First-principles data

compound; symmetry; system; theory; remark; result
WSi2 (tungsten disilicide); I4/mmm; C11b structure, in uniaxial strain normal to (001), lateral lattice held; r2SCAN; "not checked against measurements; in r2SCAN an instability sets in before the peak"; "ideal strength in uniaxial strain (first peak of the true stress) 39.5 GPa; engineering tensile strain at the peak stress 15 %; ratio of the ideal strength to the longitudinal modulus 0.067"
Si3N4; P63/m; β-Si3N4-type structure, in uniaxial strain normal to (0001), lateral lattice held; r2SCAN; not checked against measurements; "ideal strength in uniaxial strain (first peak of the true stress) 63.2 GPa; engineering tensile strain at the peak stress 27 %; ratio of the ideal strength to the longitudinal modulus 0.110"
Ir (iridium); Fm-3m; in uniaxial strain normal to (100), lateral lattice held; PBEsol; "not checked against measurements; in r2SCAN an instability sets in before the peak"; "ideal strength in uniaxial strain (first peak of the true stress) 60.7 GPa; engineering tensile strain at the peak stress 24 %"
C (carbon); Fd-3m; in uniaxial strain normal to (111), lateral lattice held; HSE06 on r²SCAN geometries; not checked against measurements; ideal strength in uniaxial strain (estimated at r2SCAN's peak strain) 98.9 GPa
Ru; P63/mmc; in uniaxial strain normal to (10-10), lateral lattice held; PBEsol; "not checked against measurements; in r2SCAN an instability sets in before the peak"; "ideal strength in uniaxial strain (first peak of the true stress) 51.9 GPa; engineering tensile strain at the peak stress 21 %"
LiTaO3 (lithium tantalate); R3c; LiNbO3-type structure, in uniaxial strain normal to (11-20), lateral lattice held; PBEsol; not checked against measurements; "ideal strength in uniaxial strain (first peak of the true stress) 12.0 GPa; engineering tensile strain at the peak stress 9.0 %"
Cu (copper); Fm-3m; in uniaxial strain normal to (100), lateral lattice held; PBEsol; "not checked against measurements; in r2SCAN an instability sets in before the peak"; "ideal strength in uniaxial strain (first peak of the true stress) 28.2 GPa; engineering tensile strain at the peak stress 33 %"
TaN (tantalum nitride); P-6m2; WC-type structure, in uniaxial strain normal to (11-20), lateral lattice held; PBEsol; not checked against measurements; "ideal strength in uniaxial strain (first peak of the true stress) 71.8 GPa; engineering tensile strain at the peak stress 27 %"
HfO2; P21/c; baddeleyite structure, axes a < b < c, β = 100°, in uniaxial strain normal to (010), lateral lattice held; r2SCAN; not checked against measurements; "ideal strength in uniaxial strain (first peak of the true stress) 25.1 GPa; engineering tensile strain at the peak stress 8.5 %; ratio of the ideal strength to the longitudinal modulus 0.056"
InP (indium phosphide); F-43m; in uniaxial strain normal to (100), lateral lattice held; PBEsol; not checked against measurements; "ideal strength in uniaxial strain (first peak of the true stress) 18.1 GPa; engineering tensile strain at the peak stress 39 %"